First-principles data

| crystal | space group | system | functional | remark | formation energy from the elements [eV/atom] |
|---|---|---|---|---|---|
| Al5S6 | C2/m | - | PBEsol | - | -0.85 |
| WNi4Pd2Zn | P-4m2 | - | HSE06 | doubtful: it includes the strain energy of another functional's geometry | -0.10 |
| Al5PtNi2 | I4/mmm | - | rev-vdW-DF2 | - | -0.57 |
| AlB3N2As2 | P-6m2 | - | RPA@r2SCAN | doubtful: it includes the strain energy of another functional's geometry | 1.63 |
| OsIn2 | Fddd | - | PET-OMAD-S (machine-learned potential) | - | 0.36 |
| Ti5Sb | Cmmm | - | mBEEF | doubtful: it includes the strain energy of another functional's geometry | -0.27 |
| Li2C2N2SeS | P1 | P1 order with 67% unlike pairs | HSE06 | - | -0.34 |
| SnPAs2 | R3m | - | r2SCAN+rVV10 | - | 0.18 |
| Cu2SiTe3 | Imm2 | - | r2SCAN | - | -0.11 |
| ordered SbGaS2.5Se0.5 | C2 | - | HSE06 | - | -0.39 |
| Mn3Pt2Fe3 | R-3m | - | HSE06 | not the ground state | -0.33 |
| NbZrW2C4 | Imma | Imma order with 46% unlike pairs | PBEsol | - | -0.37 |
| YTiZrIr2 | I-4m2 | - | r2SCAN | - | -0.85 |
| LaAuSeSO8 | P3m1 | - | WC | doubtful: it includes the strain energy of another functional's geometry | -1.16 |
| RuBC | P21/m | - | MACE-MPA-0 (machine-learned potential) | - | 0.28 |
| PdNi2AgIn6 | Pm | - | LDA | doubtful: it includes the strain energy of another functional's geometry | -0.16 |